Computed values

Compound, Symmetry, System, Theory, Lowest formation energy of an AB + BA antisite defect pair [eV]
Fe2Ga5, P4/mbm, elements: metals, r2SCAN, 1.49